Q: What does r²SCAN give for Sc₄MoSi₃ (I4/mcm)?
A: The distance between the nearest molybdenum and silicon atoms is 2.60 angstrom, the shortest Si–Si bond length is 2.63 angstrom and the distance between the nearest scandium and silicon atoms is 2.77 angstrom.

Task: estimate the r²SCAN result for LiBaYS₃ (Cmcm).
Answer: Pugh's ratio B/G 1.80, longitudinal elastic wave velocity (v_l) 4.88 km s⁻¹, shear sound velocity 2.76 km s⁻¹, average sound speed v_avg 3.07 km s⁻¹, Debye temp. 318 K and glass limit of κ_lat 0.70 W/mK

Task: estimate the HSE06 result for FrN₄ (P6/mmm).
Answer: calculated E_g (one spin channel) 7.92 eV

Q: What does r2SCAN+rVV10 give for GaSn₂Bi (R3m)?
A: The optical absorption per unit volume of a small spherical particle in water between 400 and 700 nm is 7.4 μm²/μm³ and the optical absorption per unit volume of a small spherical particle in water between 700 and 1350 nm is 2.4 μm²/μm³.

Task: estimate the r2SCAN+rVV10 result for Tl3In3GeBr8 (R-3m).
Answer: mean Bader basin volume V_Bader of Tl 33.0 Å^3, mean Bader basin volume V_Bader of In 31.8 Å^3, mean Bader basin volume V_Bader of Ge 18.2 Å^3 and mean Bader basin volume V_Bader of Br 38.2 Å^3

Task: estimate the r²SCAN result for ScCuSi (P63mc).
Answer: reflectance (λ = 450 nm) 48 %, reflectance (λ = 550 nm) 57 %, reflectance (λ = 633 nm) 61 % and reflectance (λ = 650 nm) 61 %

Q: What does r²SCAN give for BiO₂ (P4₂/mnm)?
A: The occupation n_6s per Bi atom is 1.5, the E_F-referenced center of mass of the occupied Bi 6s partial DOS is -9.16 eV, the occupation n_6p per Bi atom is 1.2, the E_F-referenced center of mass of the occupied Bi 6p partial DOS is -4.89 eV, the occupation n_2p per O atom is 4.9 and the E_F-referenced center of mass of the occupied O 2p partial DOS is -3.41 eV.

Q: What does HSE06 give for GaSeCl (Pnnm)?
A: The calculated energy gap is 3.7 eV.

Task: estimate the r²SCAN result for YbAgGe (P6̄2m).
Answer: density of states at the Fermi level with spin-orbit coupling 2.12 per eV per atom

Task: estimate the r2SCAN with spin–orbit coupling result for Ba₄HfAs₄ (P4₂/nmc).
Answer: VB spin splitting 0.00 meV, α (VB spin splitting) 0.00 eV Å, spin-splitting energy ΔE (CB) 0.00 meV and SOC-induced spin-splitting parameter α (conduction band) 0.00 eV Å

Task: estimate the r²SCAN result for Ra3Co(CN)3 (P63/m).
Answer: mean Bader basin volume V_Bader of Ra 32.1 Å^3, mean Bader basin volume V_Bader of Co 20.3 Å^3, mean Bader basin volume V_Bader of C 11.7 Å^3 and mean Bader basin volume V_Bader of N 20.5 Å^3

Task: estimate the r²SCAN result for zircon TbVO₄ (remark: 4f levels left out).
Answer: E_hull 0.0 meV/atom and calculated density 5.64 g/cm³

Task: estimate the r²SCAN result for millerite (NiS) (R3m).
Answer: mean Bader basin volume V_Bader of Ni 10.1 Å^3 and mean Bader basin volume V_Bader of S 17.6 Å^3

Q: What does r2SCAN+rVV10 give for C₁₇H₂₂O₅S (P1)?
A: The E_hull is 178 meV/atom, the energy of cohesion is 4.70 eV atom⁻¹ and the calculated density is 1.44 g/cm³.

Q: What does r²SCAN give for Mg₂Ag₇Zn₂ (Imm2)?
A: The average net Bader charge per Mg atom is 1.57 e, the average net Bader charge per Ag atom is -0.50 e and the average net Bader charge per Zn atom is 0.17 e.

Task: estimate the r²SCAN result for CoCuSb (P4/nmm).
Answer: position of the reflectivity dip 570 nm and reflectance at the dip 44 %

Task: estimate the r²SCAN result for Sc₅Hf₅Sn₆ (Amm2).
Answer: occupation n_3d per Sc atom 1.9, E_F-referenced center of mass of the occupied Sc 3d partial DOS -1.66 eV, occupation n_5d per Hf atom 3.0, E_F-referenced center of mass of the occupied Hf 5d partial DOS -1.77 eV, occupation n_5s per Sn atom 1.3 and E_F-referenced center of mass of the occupied Sn 5s partial DOS -8.02 eV

Q: What does r2SCAN+U+rVV10 give for TlAgMn₂Br₆ (C2/c)?
A: The Mn 3d-band center vs. VBM (occupied states) is -3.54 eV, the occupation n_4p per Br atom is 5.5 and the Br 4p-band center vs. VBM (occupied states) is -2.25 eV.

Q: What does r²SCAN give for HfPd₃Zn₂ (P3̄m1)?
A: The unscreened Drude plasma frequency ħω_p is 4.61 eV, the lowest of the three principal unscreened plasma energies is 3.76 eV, the energy of the lowest-lying plasmon is 12.93 eV, the Q_LSP (−ε′/ε″) at 633 nm is 0.51, the solar absorptance α_s (opaque) is 38 % and the visible light transmittance of a 10 nm film is 44 %.

Q: What does r²SCAN give for FeRh₄Zn₂Ga (P4/mmm)?
A: The elastic stiffness constant C11 is 347 GPa, the elastic stiffness constant C12 is 114 GPa, the elastic stiffness constant C13 is 163 GPa, the elastic stiffness constant C33 is 300 GPa, the elastic stiffness constant C44 is 114 GPa and the elastic stiffness constant C66 is 69.5 GPa.

Task: estimate the r2SCAN shifted to the HSE06 gap result for RbK2PdF5 (P4/mbm).
Answer: direct optical absorption onset E_onset at 1 μm⁻¹ 5.27 eV, calculated E_onset − E_g 0.57 eV, direct optical absorption onset E_onset at 10 μm⁻¹ 7.50 eV, α_dir(589 nm) 0.00 per μm and ideal PCE at 0.5 μm absorber thickness (direct transitions only) 0.0 %

Q: What does r2SCAN+U give for CsYbCoO3 (Cmcm)?
A: The absolute local spin moment on Yb including SOC is 0.81 μB and the absolute local spin moment on Co including SOC is 2.39 μB.

Task: estimate the r²SCAN result for NdMnAsO (P4/nmm).
Answer: average net Bader charge per Nd atom 2.08 e, average net Bader charge per Mn atom 0.75 e, average net Bader charge per As atom -1.44 e and average net Bader charge per O atom -1.39 e

Q: What does r²SCAN give for Ir₂Cu (P3̄m1)?
A: The average net Bader charge per Ir atom is -0.13 e and the average net Bader charge per Cu atom is 0.27 e.

Q: What does r²SCAN give for YNiRuGa₂ (I4̄m2)?
A: The occupation n_4d per Y atom is 1.9, the E_F-referenced center of mass of the occupied Y 4d partial DOS is -2.54 eV, the occupation n_3d per Ni atom is 8.8, the E_F-referenced center of mass of the occupied Ni 3d partial DOS is -1.82 eV, the occupation n_4d per Ru atom is 7.5 and the E_F-referenced center of mass of the occupied Ru 4d partial DOS is -2.12 eV.

Q: What does r2SCAN+rVV10 give for CsLiSiP2 (C2/m)?
A: The m_h* (∥ b) is 0.29 m_0 and the m*_h,a is 1.3 m_0.

Q: What does r²SCAN give for RuCuZn₆ (Cmmm)?
A: The unscreened Drude plasma frequency ħω_p is 4.66 eV, the lowest of the three principal unscreened plasma energies is 3.99 eV, the energy of the lowest-lying plasmon is 14.34 eV, the solar absorptance α_s (opaque) is 41 %, the visible light transmittance of a 10 nm film is 26 % and the hyperbolic spectral bandwidth Δ(ħω) is 0.00 eV.

Task: estimate the r2SCAN+U result for Ti₅O₈ (P1).
Answer: mean Bader basin volume V_Bader of Ti 8.0 Å^3 and mean Bader basin volume V_Bader of O 12.8 Å^3

Task: estimate the r2SCAN+rVV10 result for CaAgBi₂ (P4/nmm).
Answer: average net Bader charge per Ca atom 1.37 e, average net Bader charge per Ag atom -0.33 e and average net Bader charge per Bi atom -0.52 e

Q: What does r2SCAN+U give for MgV₄O₈ (Pm)?
A: The N_v at 300 K is 1e+20 per cm³, the E(VB) − E(VB−1) in the spin channel of the valence-band maximum is 0.33 eV and the energy distance to the opposite-spin VBM is 2.39 eV.

Task: estimate the r²SCAN result for Er₃Pt₄ (R3̄).
Answer: modulus of elasticity in shear 34.2 GPa, Young's modulus of elasticity 94.3 GPa, lateral contraction ratio ν 0.38, calculated density 15.4 g/cm³, incompressibility K 130 GPa and universal elastic anisotropy index 0.39

Task: estimate the r²SCAN result for Sc₂HfRh₄Zn (R3̄m).
Answer: Drude plasma frequency 3.26 eV, square root of the mean-square Fermi velocity 5.25 ×10⁵ m/s, λ × ρ_0 26.9 ×10⁻¹⁶ Ω m², smallest intraband plasma frequency 3.17 eV, maximum Drude plasma frequency 3.30 eV and product of bulk resistivity and mean free path (ρ_0λ) along the optimal axis 26.1 ×10⁻¹⁶ Ω m²